First-principles data

MgO (Fm-3m), Au on Mg's site, net spin 1 μB at charge +2 and 2 μB at charge +1 by DD-r2SCAN (remark: the spin is unsure) => mass-weighted lattice relaxation ΔQ between the +2 and +1 charge states 1.58 amu^½ Å, largest atomic displacement between the +2 and +1 charge states 0.16 Å
Q³ α-cristobalite SiO₂(101) surface (4.9 SiOH nm⁻²), band of the Hf-O stretch of O bonded to Hf and Ti (mixed with the Hf-O stretch of OH bonded to Hf; one mode per cell) at the reacting site after the step Hf-O-H* + Ti(OMe)4 → Hf-O-Ti(OMe)3* + MeOH (earlier: HfCl4 binds at O-H and loses Cl as HCl, then H2O replaces the grafted group's Cl with OH, releasing HCl (three times)), 1.6 nm² surface cell by r2SCAN+rVV10 (remark: such values missed their lab check in r2SCAN+rVV10; the product may have lower forms; less sure, as it couples to atoms that were held) => wave number (harmonic) 489 cm^-1, harmonic wavenumber ν̃ of the deuterated analogue (D instead of H) 471 cm^-1
amorphous In-Ga-Zn oxide (In:Ga:Zn = 2:1:2), Ga atom (bonded to 5 O; 3.07 Å from the defect) at an O vacancy (charge +2; the missing O was bonded to 2 In and 1 Zn; nearest metals In at 1.7 Å, In at 2.4 Å, Zn at 2.8 Å, Ga at 3.1 Å and Zn at 3.5 Å) by LAK on r2SCAN geometries (remark: such values missed their lab check; a learned potential made the glass; the sign means little, as η is near 1) => C_Q(⁷¹Ga) 15.0 MHz
low-density non-crystalline InGaZnO₄ (mass density 5.53 g/cm³), O atom (neighbours Ga at 1.89 Å (which has 4 O), Ga at 1.92 Å (5 O), Ga at 2.05 Å (5 O), Ga at 2.07 Å (6 O)), defect-free, melt-quenched sample 7, broadened by 1 eV, energy scale aligned to the experimental peak of ZnO by r2SCAN with a full core hole (remark: such values missed their lab check; a learned potential made the glass) => photon energy at which the O K-edge absorption cross section first reaches 0.25 Mb 533.45 eV, intensity-weighted mean energy of the O K-edge absorption (528–548 eV) 539.06 eV, O K-edge XAS peak position (1st of 2 peaks) 535.5 eV, photon energy of O K-edge absorption peak 2 of 2 538.6 eV
elementary step Rh(CH₂CHCH₂)₃* → Rh(CH₂CHCH₂)₂(CH₂CHCH)* + H* on H-covered Rh(111) with 5.1 preadsorbed H atoms per nm², supercell area of 1.57 nm² by r2SCAN+rVV10//rev-vdW-DF2 (remark: the same calculation in rev-vdW-DF2 missed its lab check on clean surfaces' barriers; the barrier may be far too high, as the path may not begin at the reactant's lowest pose; the barrier may be too low, as DFT didn't follow the whole path; the slab's lower magnetic state isn't used) => E_a from the adsorbed reactant 1.21 eV, change in apparent activation energy relative to the clean surface, both measured from the gas phase 0.05 eV
hydroxylated monoclinic HfO₂(-111) with terminal and bridging OH densities of 2.3 and 2.3 nm⁻² respectively, gain peak (mostly the C-H stretch of CH3 bonded to Al and Hf; the higher in wavenumber of 2 such) in the infrared difference spectrum (after less before, reacting groups only, field normal to the surface, 20 cm-1 line width) of the step O-H* + AlMe3 → O-AlMe2* + CH4, 1.3 nm² surface cell by r2SCAN+rVV10 (remark: not checked against measurements; the product may have lower forms) => increase in infrared intensity per cell (equivalent single line of the same height) 16 km/mol
Ge vacancy with added 3 H near the interface of pseudomorphic Si0.5Ge0.5 on Si(001), within Si₀.₅Ge₀.₅, 3.5 Å from interface no. 1 by r2SCAN (remark: one site in one model; shallow levels aren't counted) => equilibrium charge state with E_F = E_VBM of Si₀.₅Ge₀.₅ 0.00 e, stable charge state at the CBM of Si₀.₅Ge₀.₅ -1 e
HfZrO4 (Pc), Y on Zr's site next to interstitial H, net spin 1 μB at charge -1 and 0 μB at charge -2, in a metastable form at charge -1 by DD-r2SCAN + one-dimensional multiphonon theory with HSE06 coupling (remark: one charge is never the lowest (negative U); the host also self-traps holes; depends on where the coupling is taken; such values missed their lab check badly, and real capture can be far faster) => hole capture cross section by direct multiphonon emission at 300 K for the defect in charge state -2 2.5e-15 cm²